Simulation summary

## aqueous conversion of [Ce(C3H6NO2)(H2O)7]²⁺ (capped square antiprismatic, doublet, ligand bound by 1 amine N and 1 carboxyl O) to [Ce(C3H6NO2)(H2O)8]²⁺ (tricapped trigonal prismatic, doublet, ligand bound by 1 carboxyl O), balanced by liquid water; ligand, in any protonation state: L-alaninate
r²SCAN-D4/SMD//B3LYP-D4 with no outer waters results
remark: not checked against measurements; Ce's f orbital was held fixed, which can move it by several kJ/mol
standard Gibbs energy change at 25 °C: 11.0 kJ/mol

## aqueous conversion of [Ce(H2PO4)2(H2O)7]²⁺ (tricapped trigonal prismatic, singlet, ligand bound by 2 phosphoryl O, protonated at phosphoryl O ×4) to [Ce(H2PO4)(H3PO4)(OH)(H2O)5]²⁺ (dodecahedral, singlet, ligand bound by 2 phosphoryl O, protonated at phosphoryl O ×5), balanced by liquid water; ligand, in any protonation state: phosphate
LC-ωPBE-D3(BJ)/SMD//B3LYP-D4 with no outer waters results
remark: not checked against measurements
standard Gibbs energy change at 25 °C: -15.6 kJ/mol

## aqueous conversion of [Fe(C4H4O6)(OH)(H2O)3]⁻ (distorted trigonal bipyramidal, quintet, ligand bound by 1 carboxyl O, protonated at alcohol O ×2) to [Fe(C4H4O6)(OH)(H2O)2]⁻ (octahedral, quintet, ligand bound by 2 alcohol OH and 1 carboxyl O, protonated at coordinated alcohol O ×2), balanced by liquid water; ligand, in any protonation state: L-tartrate
PBE0-D3(BJ)/SMD//B3LYP-D4 with no outer waters results
remark: not checked against measurements
standard Gibbs energy change at 25 °C: 6.4 kJ/mol

## aqueous conversion of [Hf(C5H9NO2)(OH)4(H2O)] (octahedral, singlet, ligand bound by 1 carboxyl O, protonated at amine N) to [Hf(C5H8NO2)(OH)3(H2O)] (octahedral, singlet, ligand bound by 1 amine N and 1 carboxyl O), balanced by liquid water; ligand, in any protonation state: L-prolinate
ωB97M-V/SMD//B3LYP-D4 with 12 explicit outer waters and a learned potential's vibrations results
remark: not checked against measurements; unsure by about 10 kJ/mol
standard Gibbs energy change at 25 °C: 3.0 kJ/mol

## aqueous conversion of [Co(SO4)(OH)(H2O)4] (octahedral, singlet, ligand bound by 1 sulfuryl O) to [Co(SO4)(OH)(H2O)3] (octahedral, singlet, ligand bound by 2 sulfuryl O), balanced by liquid water; ligand, in any protonation state: sulfate
ωB97M-V/SMD//B3LYP-D4 with no outer waters results
remark: not checked against measurements
standard Gibbs energy change at 25 °C: 5.2 kJ/mol

## aqueous conversion of [Hg(NH2OH)(OH)(H2O)2]⁺ (distorted seesaw, singlet, ligand bound by 1 amine N, protonated at O on N) to [Hg(NH2OH)(OH)]⁺ (linear, singlet, ligand bound by 1 amine N, protonated at O on N), balanced by liquid water; ligand, in any protonation state: hydroxylamine
ωB97M-V/SMD//B3LYP-D4 with no outer waters results
remark: not checked against measurements
standard Gibbs energy change at 25 °C: -6.5 kJ/mol

## aqueous conversion of [Ca(SO4)(H2O)7] (square antiprismatic, singlet, ligand bound by 1 sulfuryl O) to [Ca(SO4)(H2O)6] (capped trigonal prismatic, singlet, ligand bound by 1 sulfuryl O), balanced by liquid water; ligand, in any protonation state: sulfate
PBE0-D3(BJ)/SMD//B3LYP-D4 with no outer waters results
remark: not checked against measurements
standard Gibbs energy change at 25 °C: -8.3 kJ/mol

## aqueous conversion of [La(C6H4O2)(OH)(H2O)4] (distorted pentagonal bipyramidal, singlet, ligand bound by 2 phenolic O) to [La(C6H4O2)(OH)(H2O)5] (dodecahedral, singlet, ligand bound by 2 phenolic O), balanced by liquid water; ligand, in any protonation state: catecholate
ωB97M-V/SMD//B3LYP-D4 with no outer waters results
remark: not checked against measurements
standard Gibbs energy change at 25 °C: 11.9 kJ/mol

## aqueous conversion of [Co(C7H3NO4)(H2O)3] (distorted octahedral, quartet, ligand bound by 2 carboxyl O and 1 ring N) to [Co(C7H3NO4)(H2O)2] (trigonal bipyramidal, quartet, ligand bound by 2 carboxyl O and 1 ring N), balanced by liquid water; ligand, in any protonation state: dipicolinate
ωB97M-V/SMD//B3LYP-D4 with no outer waters results
remark: not checked against measurements
standard Gibbs energy change at 25 °C: 14.6 kJ/mol

## aqueous conversion of [Cu(NH3)4(H2O)]³⁺ (square pyramidal, singlet) to [Cu(NH3)4(H2O)2]³⁺ (octahedral, singlet), mass-balanced with liquid-phase water
LC-ωPBE-D3(BJ)/SMD//B3LYP-D4 with no outer waters results
remark: not checked against measurements
standard Gibbs energy change at 25 °C: -2.7 kJ/mol

## aqueous conversion of [WO2(C6H4NO2)(OH)2]⁻ (distorted octahedral, singlet, ligand bound by 1 carboxyl O and 1 ring N) to [WO3(C6H4NO2)]⁻ (trigonal bipyramidal, singlet, ligand bound by 1 carboxyl O and 1 ring N), balanced by liquid water; ligand, in any protonation state: picolinate
r²SCAN-D4/SMD//B3LYP-D4 with no outer waters results
remark: not checked against measurements
standard Gibbs energy change at 25 °C: 11.6 kJ/mol

## the aqueous conversion of [Bi(CH3N5)(OH)2(H2O)3]⁺ (distorted octahedral, singlet, ligand bound by 1 ring N, protonated at ring N) to [Bi(CH3N5)(OH)2(H2O)2]⁺ (square pyramidal, singlet, ligand bound by 1 ring N, protonated at ring N), balanced by liquid water; ligand, in any protonation state: 5-aminotetrazolate
LC-ωPBE-D3(BJ)/SMD//B3LYP-D4 with no outer waters results
remark: not checked against measurements
standard Gibbs energy change at 25 °C: -14.1 kJ/mol